Computed values

Calculations on bilayer CrTe2 with r2SCAN+rVV10 yield a normal stiffness of 88.4 GPa/nm, an interlayer shear force constant per unit area of 22.0 GPa/nm and an interlayer gap between outermost atomic planes of 3.00 angstrom.

Calculations on the tetragonal Sn(110)/tetragonal Nb5Te4(110) interface, coincidence cell 2 with r2SCAN+rVV10 yield a work of separation per unit area of 0.885 J m⁻², a shortest nearest-neighbor distance across the interface of 2.90 angstrom and a Φ(film) − Φ(substrate) of 0.493 eV.

With r2SCAN+rVV10 with HSE06 band edges, we obtain for the monoclinic SrBi2O4(100)/rhombohedral PrAlO3(11-20) interface (remark: 4f levels left out) a VBM of the film relative to the substrate of 1.47 eV and a CBM of the film relative to the substrate of -0.442 eV.

Calculations on a W(110) coating on BaO(110) with r2SCAN+rVV10 yield an interfacial spacing d of 2.26 angstrom.

Calculations on the Nb-Mo compound Nb2Mo in I4/mmm, No. 139 with DFT-r2SCAN yield a magnetic moment per atom of 0.0 μB/atom.

Calculations on the hexagonal Tb(0001)/hexagonal ZnO(10-10) interface with r2SCAN+rVV10 yield a shortest nearest-neighbor distance across the interface of 2.32 angstrom and a potential step due to the interface dipole of -0.706 eV.

With r2SCAN+rVV10, we obtain for Cmcm Ta3N5(110) on P63/mmc MoSe2(0001) a work of separation per unit area of 0.519 J m⁻², a shortest nearest-neighbor distance across the interface of 2.88 angstrom and a potential step due to the interface dipole of 0.528 eV.

Calculations on Ba0.5Pb0.5SnO3/KNbO3 on Ba0.5Pb0.5SnO3(001) with a dielectric-dependent hybrid+SOC (remark: this method failed a lab check: barrier for electrons) yield a CBM of the second layer relative to the first layer of -0.0445 eV.

With r2SCAN+rVV10 with HSE06 band edges, we obtain for a cubic K(110)/monoclinic Y2SiO5(20-1) Schottky contact (remark: this method failed a lab check: a barrier's change between two metals on one substrate) an electron injection barrier of 1.58 eV and a hole injection barrier of 4.98 eV.

Calculations on the HfO2(010) (Pbca)/cubic Li2Se(111) interface with r2SCAN+rVV10 with HSE06 band edges yield a VBM of the film relative to the substrate of -2.75 eV and a CBM of the film relative to the substrate of -0.412 eV.

With r2SCAN with HSE06 band edges, we obtain for the Y/BAs(001) interface (remark: this method failed a lab check: a barrier's change between two contacts on one III–V crystal; this method failed a lab check: a barrier's change between two nitrides or other such compounds on Si or Ge) an electron injection barrier of 1.10 eV and a hole injection barrier of 0.657 eV.

Calculations on the cubic Ir(110)/rhombohedral YOF(01-12) interface, coincidence cell 3 with r2SCAN+rVV10 (remark: this method failed a lab check: work of separation) yield a work of separation per unit area of 1.39 J m⁻².

With r2SCAN+rVV10, we obtain for a Ni(001) coating on N-terminated tungsten carbide-type TaN(10−12) an interface separation energy of 2.91 J m⁻², a work of adhesion (lesser of the work of separation and twice the metal surface energy) of 2.91 J m⁻², an equilibrium contact angle of 90.0 ° and an interfacial spacing d of 1.46 angstrom.

With r2SCAN+rVV10 with HSE06 band edges, we obtain for the PtS2/In2Se3-tet vdW heterojunction (remark: this method failed a lab check: barrier for holes) a VBM of the bottom layer relative to the top layer of 1.37 eV.

Calculations on the hexagonal Zn(0001)/cubic Na2S(111) interface with r2SCAN+rVV10 yield a shortest nearest-neighbor distance across the interface of 2.76 angstrom and a potential step due to the interface dipole of 2.46 eV.

Calculations on the orthorhombic Rb2S3(010)/hexagonal GaN(11-20) interface with r2SCAN+rVV10 with HSE06 band edges yield a VBM of the film relative to the substrate of 0.336 eV and a CBM of the film relative to the substrate of -0.468 eV.

Calculations on an orthorhombic Ag3Sn(100)/orthorhombic LaInO3(110) Schottky contact with r2SCAN+rVV10 with HSE06 band edges (remark: this method failed a lab check: a barrier's change between two metals on one substrate) yield an electron injection barrier of 1.72 eV and a hole injection barrier of 2.63 eV.

With HSE06+SOC, we obtain for the junction between Ge0.375Si0.625 and Ge0.15625Si0.84375 on a (001) Si substrate a CBM of the second layer relative to the first layer of -0.0826 eV, a VBM of the first layer relative to the second layer of 0.227 eV, a theoretical energy gap of the first layer of 0.856 eV and a theoretical energy gap of the second layer of 1.00 eV.

With r2SCAN+rVV10 with HSE06 band edges, we obtain for an In(101) coating on Nb2O5(100) an electron injection barrier of 0.335 eV.

Calculations on monolayer PtTe2 on Ir(100) with r2SCAN+rVV10 with HSE06 band edges (remark: the sheet didn't stay whole; this method failed a lab check: a barrier's change between two contacts, against spectra) yield an electron injection barrier of 1.02 eV and a hole injection barrier of -0.368 eV.

Calculations on the cubic BP(110)/cubic AlAs(110) interface with r2SCAN+rVV10 yield a work of separation per unit area of 1.58 J m⁻², a shortest nearest-neighbor distance across the interface of 2.07 angstrom and a potential step due to the interface dipole of 0.980 eV.

With r2SCAN+rVV10 with HSE06 band edges, we obtain for I41/a HfGeO4(112) on I41/amd YPO4(100) a VBM of the film relative to the substrate of 0.349 eV and a CBM of the film relative to the substrate of -1.28 eV.

Calculations on the La/Si(001) interface with r2SCAN with HSE06 band edges yield an electron injection barrier of 0.159 eV and a hole injection barrier of 0.960 eV. Measurements on La on Si find a Schottky barrier for electrons of 0.4 eV (n-type) and a Schottky barrier for holes of 0.7 eV (p-type).

With HSE06+SOC, we obtain for Al0.625Ga0.375N/Al0.5Ga0.5N on GaN(10−10) a CBM of the second layer relative to the first layer of -0.145 eV, a theoretical energy gap of the first layer of 4.29 eV and a theoretical energy gap of the second layer of 3.98 eV.

With r2SCAN+rVV10 with HSE06 band edges, we obtain for the tetragonal BaTe2(112)/trigonal HfSe2(0001) interface a VBM of the film relative to the substrate of 0.894 eV and a CBM of the film relative to the substrate of 0.975 eV.

Calculations on a CuZn(110) coating on baddeleyite-type ZrO2(−111) with r2SCAN+rVV10 with HSE06 band edges yield an electron injection barrier of 1.55 eV.

Calculations on SnSe2 on BiI3 with r2SCAN+rVV10 yield an Eb of 10.2 meV/Å^2, a vdW gap width of 3.65 angstrom and an interface dipole barrier of 0.0408 eV.

Calculations on the TiSi/In2AsP(110) interface with DFT-r2SCAN yield an interfacial energy of 0.636 J m⁻².

With DFT-r2SCAN, we obtain for Nb3AsTe3 in P63/m a magnetic moment per atom of 0.0 μB/atom.

With r2SCAN+rVV10, we obtain for the trigonal Ba5Nb4O15(0001)/cubic Cu2O(111) interface a work of separation per unit area of 1.06 J m⁻², a shortest nearest-neighbor distance across the interface of 1.88 angstrom and a potential step due to the interface dipole of -2.29 eV.

Calculations on a 4H-SiC channel with an a-Ta0.8Al0.2O2.3 dielectric with r2SCAN with hybrid band edges (remark: a learned potential made the glass) yield a VBM of the semiconductor relative to the insulator of 2.28 eV.

With r2SCAN+rVV10, we obtain for the cubic FeRh(111)/trigonal Ge2Sb2Te5(0001) interface a shortest nearest-neighbor distance across the interface of 2.74 angstrom and a potential step due to the interface dipole of 0.429 eV.